r2SCAN meta-GGA predicts that Ti5Fe4Sb4 (R3m, #160) has an energy of formation of -0.3 eV/atom. r2SCAN+rVV10 predicts that a (110)-oriented surface of Bi16O25 (I-42m, #121) (remark: perhaps lowered by a distortion) has a surface energy of 0.6 J/m2. r2SCAN meta-GGA predicts that MnRu3Ge8 (P4/mmm, #123) has a largest atomic moment of 3.40 μB, a magnetisation of 0.00 T, a size of the spin polarisation at Fermi level of 0.00 % and a lead of parallel spins over the best other order of -73 meV per magnetic atom. r2SCAN meta-GGA gives Th4Ni2C5 (P2/m, #10) a volume of 16 Å³/atom. DFT (PBEsol) gives a (111)-oriented surface of CoIn2 (Fddd, #70) (non-spin-polarized) a work function of 4.2 eV. derived from diffusion Monte Carlo on cohesion (with LDA's fixed nodes) and from the RPA on formation and cohesion (on r2SCAN's orbitals) predicts that Mg2SiO4 (Cmc21) has a shortfall of the RPA's cohesive energy of 0.23 eV per atom. HSE06 hybrid DFT gives Ra3Y4O9 (R32, #155) a theoretical least direct gap of 4.44 eV. PBEsol+DMFT at 600 K, paramagnetic gives FeP4O11 (P-1, #2) a largest instantaneous local moment along one axis by DMFT of 3.89 μB, a paramagnet's largest lasting local moment along one axis by DMFT of 3.88 μB and a gap of the paramagnet by DMFT of 3.28 eV. r2SCAN+rVV10 predicts that calcite-type ZnCO3 has a shear modulus of 61 GPa and a Young's modulus of 160 GPa. r2SCAN meta-GGA gives NiTa3S6 (P6322, #182) a volume of 17 Å³/atom. r2SCAN meta-GGA gives RbN2 (Immm, #71) a bulk modulus of 20 GPa. r2SCAN meta-GGA predicts that the (10-10) surface of Mo2Mn3Si (P63/mmc) has a surface energy of 2.4 J/m2.